Simulation summary

When tetragonal ordered Rb0.5Li0.5GaS2 (I-4) (biaxially strained by +1% in the (100) plane) is calculated with DFT (r2SCAN) (remark: without LO-TO splitting), the ω_max(Γ) is 365 1/cm.
When orthorhombic SnPbGe2 (Pmc2_1) (ε_biax = +1.6% in the (001) plane, all other strains zero) is calculated with DFT (r2SCAN) (remark: without LO-TO splitting), the ω_max(Γ) is 216 1/cm.